DFT results

formula, case, method, remark, result
a free-standing (011) film of 8 cation layers cut from monoclinic (P21/c) Hf0.5Zr0.5O2, "Hf and Zr in alternate planes, at +3% biaxial strain, bare", r2SCAN+rVV10, not checked against measurements, mean bond length of O bound to 2 cations (at the face with the higher vacuum level) 1.97 Å; mean Bader charge of O bound to 2 cations (at the face with the higher vacuum level) -1.21 e; mean bond length of O bound to 3 cations (at the face with the higher vacuum level) 2.14 Å; mean Bader charge of O bound to 3 cations (at the face with the higher vacuum level) -1.33 e
isolated slab with 8 metal-atom layers built from bulk ferroelectric Pca21 HfO2 in the (101) orientation, "polar axis c, in-plane lattice relaxed, with areas as cut, with 1 × (OH⁻ added on the positive face and H⁺ added on the negative face) per 36 Å² cell", r2SCAN+rVV10, not checked against measurements, mean bond length of O bound to 2 cations (at the polarization's negative face) 1.97 Å; mean Bader charge of O bound to 2 cations (at the polarization's negative face) -1.25 e; mean bond length of O bound to 3 cations (at the polarization's negative face) 2.12 Å; mean Bader charge of O bound to 3 cations (at the polarization's negative face) -1.31 e; mean bond length of OH bound to 2 cations (at the polarization's negative face) 2.20 Å; mean Bader charge of OH bound to 2 cations (at the polarization's negative face) -0.70 e